the Rb₂PdF₆ (111) surface (Fm3̄m) (9.9 Å film) was studied in HSE06, where its valence band maximum below the vacuum level equals 8.6 eV. the Au₆GeBi₂ (0001) surface (P3̄m1) (12.3 Å film) was studied in PET-OMat-S (machine-learned potential), where its γ_surf equals 0.5 J/m². Within HSE06, the MgZrRuRh (110) surface (F4̄3m) (8.9 Å film) (remark: doubtful: it includes the strain energy of another functional's geometry) is found to have a γ_surf of 2.1 J/m². PtAu₃ (Pmmm) was studied in PBEsol, where its density of electronic states g(E) within roughly 0.2 eV on either side of the Fermi level equals 0.387 states/eV per atom and its mean Fermi speed equals 7.628 10⁵ m/s. Within r²SCAN, the WCoNi₂Si₅ (112̄0) surface (P3m1) (5.6 Å film) is found to have an electron work function of 4.8 eV. Within PBEsol, the LuZn₂ (110) surface (Imma) (5.5 Å film) is found to have an electron work function of 3.6 eV. The (0001) surface of ScPt3Ga3 (R-3) (11.7 Å film) was studied in PBEsol, where its electron work function equals 3.1 eV. A neutral Mg monovacancy in MgY₂HfO₆ (R3) (40-atom cell, from the pure elements) was studied in MACE-MPA-0 (machine-learned potential) (remark: doubtful), where its energy of formation equals 7.8 eV. Within r²SCAN, a neutral Si monovacancy in Ta₃Si₂ (P4/mbm) (30-atom cell) is found to have a density of electronic states g(E) within roughly 0.4 eV on either side of the Fermi level of 0.421 states/eV per atom. Within PBEsol, the Heusler TaNi₂Ga (110) surface (6.3 Å film) is found to have a γ_surf of 2.2 J/m². Within PBEsol, Mg2HgZnS4 (P3m1) is found to have a ΘD (elastic) of 258.4 K. Zn on the Fe site in Fe₂AlGe (P4/mmm) (1 in 16) was studied in r²SCAN (remark: doubtful: the cells may be in different spin or electronic states, so their differences needn't come from the stated change), where its density of electronic states g(E) within roughly 0.4 eV on either side of the Fermi level equals 0.494 states/eV per atom, its spin polarization around the Fermi energy equals -1.18 % and its largest on-site spin moment equals 1.399 μB. Within LDA, the Ca₂AsH (100) surface (P4/nmm) (4.4 Å film) is found to have a valence band maximum below the vacuum level of 3.9 eV. Within SevenNet-l3i5 (machine-learned potential), K₃NaAg₂SbBi (Pm) is found to have a Hill shear modulus of 6.70 GPa, a VRH-averaged elastic modulus E of 17.38 GPa, a highest zone-center phonon frequency of the computed cell of 184.0 cm-1, an energy relative to the composition-weighted average of Na₄Ag₂SbBi and K₄Ag₂SbBi in their Amm2 forms of 9.214 meV/atom, a polycrystalline Poisson's ratio ν (Hill average) of 0.297 and a polycrystalline longitudinal sound velocity of 2.365 km/s. Within r²SCAN, the Au₅BiS₄ (100) surface (P1̄) (8.1 Å film) is found to have a γ_surf of 0.2 J/m². Within LDA, Te substituting for Se (site 1 of 6) in a sheet of WMo4S4Se6 (1 in 12) (remark: doubtful) is found to have a valence band maximum below the vacuum level of 6.0 eV. Within vdW-DF-C09, Se substituting for N (next to 1 P) in Zn2PN3 (Cmc21) (1 in 18) (remark: doubtful: it includes the strain energy of another functional's geometry) is found to have a substitutional energy of 4.5 eV. Mg₂ZrPt₃ (P3̄m1) was studied in rev-vdW-DF2, where its density of electronic states g(E) within roughly 0.4 eV on either side of the Fermi level equals 0.492 states/eV per atom. Within r²SCAN, Ag substituting for Cu (site 2 of 3) in MnPd4Cu3 (P4/mmm) (1 in 12) (remark: not the ground state) is found to have a substitutional energy of 0.3 eV. Zn2Cd2STe3 (Cmm2) was studied in PET-OMat-S (machine-learned potential), where its Hill shear modulus equals 17.66 GPa, its VRH-averaged elastic modulus E equals 46.49 GPa, its highest zone-center phonon frequency of the computed cell equals 232.2 cm-1, its energy relative to the composition-weighted average of Cd₄STe₃ and Zn₄STe₃ in their P4̄3m forms equals 9.981 meV/atom, its polycrystalline Poisson's ratio ν (Hill average) equals 0.316 and its polycrystalline longitudinal sound velocity equals 3.522 km/s. A neutral Se vacancy (site 1 of 8) in TiSnPt2Se8 (P3m1) (36-atom cell) was studied in r²SCAN, where its density of electronic states g(E) within roughly 0.4 eV on either side of the Fermi level equals 0.279 states/eV per atom. Within SG4, neutral Nb on the Ti site in TiNb₅Al₂C₄ (P3̄m1) (48-atom cell, from the pure elements) (remark: doubtful: it includes the strain energy of another functional's geometry) is found to have an energy of formation of 0.4 eV. P on the O site (site 2 of 4) in CaAl₂O₄ (P2₁/m) (3.12% P) was studied in PBEsol, where its total spin magnetic moment of the cell equals 1 μB and its largest on-site spin moment equals 0.360 μB. the IrAl₃ (100) surface (P4₂/mnm) (16.3 Å film) was studied in HSE06, where its calculated bandgap equals 0.0 eV.